First-principles data

BaSn (Cmcm, no. 63) / r²SCAN / bulk elastic modulus: 31 GPa
Ag₃Sc₂V₃O₁₂ (Ia3̄d, no. 230) / r²SCAN / bulk elastic modulus: 95 GPa
BaLa₂ZnS₅ (I4/mcm, no. 140) / r²SCAN / bulk elastic modulus: 63 GPa
PdAl₂ (Fm3̄m, no. 225) / LDA / bulk elastic modulus: 127 GPa
GaSi₂Se (P3̄m1, no. 164) / r2SCAN+rVV10 / bulk elastic modulus: 47 GPa
Pt₃Hf₄SnS₁₆ (R3̄m, no. 166) / r2SCAN+rVV10 / bulk elastic modulus: 41 GPa
Sc5B4N3 (P-3m1) / r²SCAN / bulk elastic modulus: 203 GPa
InGeAsS (R3m) / r²SCAN / bulk elastic modulus: 24 GPa
Cs₂PbSnBi₂ (P2₁2₁2₁, no. 19) / r²SCAN / bulk elastic modulus: 9 GPa
CuBe2O3 (P42/mmc) / r2SCAN+U / bulk elastic modulus: 204 GPa
Sr₂Rh (I4/mcm, no. 140) / r²SCAN / bulk elastic modulus: 35 GPa
Cu2ZnGeTe4 (I-42m) / r2SCAN+rVV10 / bulk elastic modulus: 57 GPa
Mn₂Fe₃Co₄ (I4/mmm, no. 139) / r²SCAN / bulk elastic modulus: 168 GPa
Y₃CO (Fddd, no. 70) / r²SCAN / bulk elastic modulus: 96 GPa
AgGaAl (F4̄3m, no. 216) / r²SCAN / bulk elastic modulus: 79 GPa
Ca₃SbO (Pm3̄m, no. 221) / r²SCAN / bulk elastic modulus: 62 GPa